Simulation summary

According to r2SCAN+rVV10 on rescaled rev-vdW-DF2 geometries, the Al-terminated Al3Ta(110) slab with Sn substituted at one Al site 1.1 Å below the surface (remark: the same calculation in rev-vdW-DF2 missed its lab check on pure metals) has an energy to substitute tin for aluminum, with solid α-tin and solid aluminum as reservoirs of 0.73 eV and a segregation energy relative to the equivalent site 4.0 Å below the surface (negative if this site is favored) of -0.70 eV.